[r²SCAN] KSi2N3 [Cmc21]: formation energy from the elements = -1.1 eV/atom
[r²SCAN] chalcopyrite AgAlSe2 [I-42d]: bulk modulus B = 59 GPa
[r²SCAN] YFe2Al [R-3m, rhombohedral], (01-12) surface: WF = 3.5 eV
[r²SCAN] cubic Laves phase GdFe2: mass density = 8.88 g/cm3, formation energy with respect to competing phases = 8 meV/atom, atomisation energy per atom = 4.45 eV/atom, Fermi-level density of states = 0.85 per eV per atom